r2SCAN predicts that CaV₂O₄ (space group #62) has a shear modulus of 102 GPa and a Young's modulus of 258 GPa.